Simulation summary

When delafossite AgO2Rh (R-3m) (gap: HSE06, wavelength: 248, period: 100, width: 30, height: 150) is calculated with PBEsol with the gap of HSE06, with independent particles, the index of refraction of the film at 248 nm is 2.92 and the k (film, λ = 248 nm) is 1.66.

When N10Nb7Si2 (P6_3/mmc) (gap: HSE06, wavelength: 248, period: 100, width: 30, height: 150) is calculated with r²SCAN, with independent particles, the index of refraction of the film at 248 nm is 2.78 and the k (film, λ = 248 nm) is 1.70.

We ran r²SCAN with the gap of HSE06, with independent particles on FMoO5V (P2_1) (gap: HSE06, wavelength: 248, period: 100, width: 30, height: 150) and found that its index of refraction of the film at 248 nm is 2.96 and its k (film, λ = 248 nm) is 1.36.

We ran r²SCAN, with independent particles on B32Mg8Os3Ru5 (Pm) (gap: HSE06, wavelength: 248, period: 100, width: 30, height: 150) and found that its index of refraction of the film at 248 nm is 2.66 and its k (film, λ = 248 nm) is 2.10.

We ran r²SCAN, with independent particles on Bi3Co3O11 (Pn-3) (gap: HSE06, wavelength: 248, period: 100, width: 30, height: 150) and found that its index of refraction of the film at 248 nm is 2.17 and its k (film, λ = 248 nm) is 1.49.

We ran r²SCAN+U with the gap of HSE06, with independent particles on BaS3Zr (P6_3/mmc) (gap: HSE06, wavelength: 248, period: 100, width: 30, height: 150) and found that its index of refraction of the film at 248 nm is 2.26 and its k (film, λ = 248 nm) is 1.39.

When Cu4Si2SeS5 (P1) (gap: own, wavelength: 248, period: 100, width: 30, height: 150) is calculated with r²SCAN, with independent particles, the index of refraction of the film at 248 nm is 2.28 and the k (film, λ = 248 nm) is 1.34.

When B4CrRu (Pmma) (gap: HSE06, wavelength: 248, period: 100, width: 30, height: 150) is calculated with r²SCAN, with independent particles, the index of refraction of the film at 248 nm is 2.33 and the k (film, λ = 248 nm) is 2.75.

When FMo4O11 (Pc) (gap: HSE06, wavelength: 248, period: 100, width: 30, height: 150) is calculated with r²SCAN+U with the gap of HSE06, with independent particles, the index of refraction of the film at 248 nm is 2.36 and the k (film, λ = 248 nm) is 1.69.

We ran r²SCAN+rVV10 with the gap of G₀W₀@r²SCAN, with independent particles on HfIrPtSb2Sc (P3m1) (gap: G0W0, wavelength: 248, period: 100, width: 30, height: 150) and found that its index of refraction of the film at 248 nm is 2.90 and its k (film, λ = 248 nm) is 2.09.

When NiO4PdZn (P4_122) (gap: HSE06, wavelength: 248, period: 100, width: 30, height: 150) is calculated with r²SCAN+U with the gap of HSE06, with independent particles, the index of refraction of the film at 248 nm is 2.49 and the k (film, λ = 248 nm) is 1.33.

We ran PBEsol, with independent particles on Bi3O11Rh3 (Pn-3) (gap: HSE06, wavelength: 248, period: 100, width: 30, height: 150) and found that its index of refraction of the film at 248 nm is 2.83 and its k (film, λ = 248 nm) is 1.90.

When Al2Cd3MgNa2Te8 (P-4) (gap: G0W0, wavelength: 248, period: 100, width: 30, height: 150) is calculated with r²SCAN with the gap of G₀W₀@r²SCAN, with independent particles, the index of refraction of the film at 248 nm is 2.84 and the k (film, λ = 248 nm) is 1.33.

We ran r²SCAN+rVV10, with independent particles on Rb2NaIn3Te6 (Ibam) (gap: own, wavelength: 248, period: 100, width: 30, height: 150) and found that its index of refraction of the film at 248 nm is 2.63 and its k (film, λ = 248 nm) is 1.87.

When half-Heusler CoHfSb (gap: HSE06, wavelength: 248, period: 100, width: 30, height: 150) is calculated with r²SCAN with the gap of HSE06, with independent particles, the index of refraction of the film at 248 nm is 2.68 and the k (film, λ = 248 nm) is 2.64.

We ran r²SCAN, with independent particles on Cr3Fe3N16W8 (R-3m) (gap: HSE06, wavelength: 248, period: 100, width: 30, height: 150) and found that its index of refraction of the film at 248 nm is 2.88 and its k (film, λ = 248 nm) is 2.01.

When Ni3N (R-3c) (gap: HSE06, wavelength: 248, period: 100, width: 30, height: 150) is calculated with PBEsol, with independent particles, the index of refraction of the film at 248 nm is 1.57 and the k (film, λ = 248 nm) is 2.24.